Computed values

crystal; space group; theory; computed band-gap energy [eV]
RuCu₅O₄; P-1; r²SCAN; 0.00